Computed values

formula, space group, method, vibrational free energy at 50 K [meV/atom], vibrational free energy at 100 K [meV/atom], vibrational free energy at 200 K [meV/atom], vibrational free energy at 298 K [meV/atom], vibrational free energy at 600 K [meV/atom], vibrational free energy at 1000 K [meV/atom]
monoclinic Ni₃Sn₄, C2/m, r²SCAN, 26, 22, 0.0, -32, -176, -427
cubic SrMn₇O₁₂, Im3̄, r2SCAN+U, 63, 62, 54, 39, -45, -212